Simulation summary

DFT (LDA) run on CoNi2 (P-3m1), (0001) surface, 12.0 Å film finished: electronic density of states near the Fermi level (within about 0.2 eV) = 1.266 states/eV per atom, spin polarization around the Fermi energy = -73.53 %, largest atomic spin magnetic moment = 1.581 Bohr magnetons
DFT-PBEsol run on (100) Pd2GeSi surface (#31), 6.9 Å thick layer finished: electronic density of states near the Fermi level (within about 0.2 eV) = 0.351 states/eV per atom